Computed values

- aluminum nitride (AlN), Zr–N complex (Zr_Al–Nᵢ), charge +1, spin 1/2, about C1 symmetry, nucleus: Al with 4 N at 1.85 to 1.87 Å, 2.7 Å from the atom with the most spin: PBEsol on HSE06 geometries (remark: the isotropic part lacks core polarization) isotropic ²⁷Al hyperfine coupling a 63.1 MHz, axial ²⁷Al hyperfine coupling b (A∥ = a + 2b) 7.49 MHz